Calculated properties

crystal & symmetry & theory & result \\
\hline
Rh6 V1 Zn1 & P4/mmm & r2SCAN & ħω_p (intraband, unscreened) 4.97 eV; smallest principal Drude plasma energy ħω_p 4.50 eV; lowest plasmon excitation energy 21.48 eV; LSPR quality factor −ε′/ε″ (λ = 633 nm) 0.43; total solar absorptance of an opaque surface 26 %; daylight transmittance of a 10 nm film 8 % \\
Au1 In2 O8 Pu1 & C2/m & r2SCAN & n-type DOS effective mass 7.6 m0; N$_c$ at 300 K 5.3e+20 per cm³; separation between the lowest conduction band and the next one of the same spin 0.08 eV; effective mass of a hole (m*$_h$) 3.6 m0; density-of-states mass m$_d$* for holes 5.6 m0; effective DOS N$_v$ (T = 300 K) 3.3e+20 per cm³ \\